crystal & system & functional & remark & mean energy of the Sn p level in the valence band relative to the VBM [eV] & bottom of the Sn p level in the valence band (above the valence band edge) [eV] & Sn p level top in the VB, measured from the VBM [eV] & occupation of the Sn p level in the valence band [%] & share on Sn of the Sn p level in the valence band [%] \\
\hline
Sn-doped GaAs (F-43m, 6.25% of As sites substituted, 1.4×10²¹ cm⁻³) & neutral dopants in a periodic supercell, undoped r2SCAN lattice parameters, without SOC & TASK on r2SCAN geometries & not checked against measurements & -0.87 & -1.04 & -0.73 & 100 & 28 \\